First-principles data

Formula; Functional; Sc–Cl bond distance (reacting bond, first reactant) [Å]; Mayer bond order of the reacting Sc-Cl bond in the first reactant; q_Hirshfeld(Sc) in the first reactant [e]; d(B–Br) of the reacting bond in the second reactant [Å]; MBO(B–Br) for the reacting bond in the second reactant; q_Hirshfeld(B) in reactant 2 [e]
the gas-phase ligand exchange ScCl3 + BBr3 → ScBrCl2 + BBr2Cl; ωB97X-D3(BJ); 2.27; 1.09; 0.70; 1.89; 1.38; 0.09